Q: What does HSE06 on r²SCAN+rVV10 geometries give for an unsupported 6-cation-layer (010) slab cleaved from ferroelectric o-HfO2 (Pca21) (c as the polar axis, uptake of 1 H2O per surface in a 26 Å² cell) (remark: this method missed its lab check; sensitive to the arrangement of H; the k-mesh can miss a band edge)?
A: The ionisation energy (from the bulk band edge, mean of both faces) is 7.76 eV.

Q: What does r2SCAN give for Al on Ga's site next to a vacancy of O in InGaZnO4 in P2/m (Ga and Zn ordered in rows, charge 0, on the O site with 2 Ga at 1.88 to 2.15 Å and 2 Zn at 1.97 Å) (remark: such values missed their lab check)?
A: The initial-state O 1s binding-energy shift from the perfect crystal (one atom 1.8 Å from the defect's centre) is -0.09 eV, the initial-state O 1s binding-energy shift from the perfect crystal (mean over 2 atoms 1.9 Å from the defect's centre) is 0.11 eV, the initial-state O 1s binding-energy shift from the perfect crystal (one atom 3.0 Å from the defect's centre) is 0.02 eV, the initial-state O 1s binding-energy shift from the perfect crystal (mean over 2 atoms 3.4 Å from the defect's centre, the lower in value of 2 sorts there) is -0.08 eV, the initial-state O 1s binding-energy shift from the perfect crystal (mean over 2 atoms 3.4 Å from the defect's centre, the higher in value of 2 sorts there) is 0.03 eV and the initial-state O 1s binding-energy shift from the perfect crystal (one atom 4.0 Å from the defect's centre) is -0.11 eV.

Task: estimate the r²SCAN+rVV10 with HSE06 band edges result for a Mg-for-Ge substitution (Mg(Ge)) in cristobalite-like GeSe2 in I-42d (remark: a further charge may be stable).
Answer: highest stable charge 0.00 e and lowest stable charge -2 e

Q: What does r²SCAN+rVV10 give for tetragonal (P42/nmc) Hf0.5Zr0.5O2 with Ge on 25% of the cation sites (stress-free, one quasi-random Hf12Zr12Ge8O64 cell) (remark: the tetragonal cell is distorted, and is tetragonal only on average)?
A: The volume per cation site is 32.79 Å³.